Computed values

With r²SCAN+rVV10, we obtain for triclinic AgP₁₀ (P1̄, No. 2) an electron effective mass m* of 0.91 m_0.
With r²SCAN+rVV10, we obtain for SrHoAgTe3 (P21/m) an electron effective mass m* of 0.41 m_0.
Calculations on monoclinic Rb₂TlYCl₆ (P2₁/c, No. 14) with r²SCAN+rVV10 yield an electron effective mass m* of 1.10 m_0.
Calculations on PbCd2NpO6 (R3) with r2SCAN yield an electron effective mass m* of 6.20 m_0.
With r²SCAN+rVV10, we obtain for tetragonal Rb₂PtCl₄ (P4/mmm, No. 123) an electron effective mass m* of 1.00 m_0.
With r2SCAN, we obtain for monoclinic Na₃Np₄O₁₂ (C2/c, No. 15) an electron effective mass m* of 16.00 m_0.
With r²SCAN+rVV10, we obtain for tetragonal Fr₂HF (I4₁/amd, No. 141) an electron effective mass m* of 0.64 m_0.
Calculations on C6H16F4N2Si (P21) with r²SCAN+rVV10 yield an electron effective mass m* of 1.40 m_0.